Computed values

Q: What does HSE06 hybrid DFT give for a C vacancy near the interface of SiO2 on 4H-SiC(1-100) (3.7 Å into the 4H-SiC from interface 1, at a site bonded to 4 Si) (remark: one site in one model; this method missed its lab check)?
A: The thermodynamic transition level ε(+2/+1) relative to the 4H-SiC valence band maximum is 1.32 eV, the +2/+1 transition level below the CBM of 4H-SiC is 1.81 eV, the (+2/+1) charge transition level above the VBM of amorphous SiO₂ is 3.48 eV, the E_c − E(+2/+1), amorphous SiO₂ is 3.99 eV, the thermodynamic transition level ε(+1/0) relative to the 4H-SiC valence band maximum is 1.61 eV and the +1/0 transition level below the CBM of 4H-SiC is 1.53 eV.